double hexagonal close-packed elemental cerium (space group #194); r²SCAN; average imaginary part of the interband relative permittivity (800–2500 nm) 92
Zr₂Ni₄InAl (space group #164); r²SCAN; average imaginary part of the interband relative permittivity (800–2500 nm) 24
Pd₅Cu₂Au₅ (space group #12); r²SCAN; average imaginary part of the interband relative permittivity (800–2500 nm) 31
CrRhPt2 (space group I4/mmm); r²SCAN; average imaginary part of the interband relative permittivity (800–2500 nm) 65